[rev-vdW-DF2] Ni(dmap) adsorbed on Ni-terminated δ-Ni2Si(100) (axes b < a < c), dmap: 1-dimethylamino-2-propoxide: Ni-N bond length within the adsorbate = 2.05 Å, C-N bond length within the adsorbate = 1.49 Å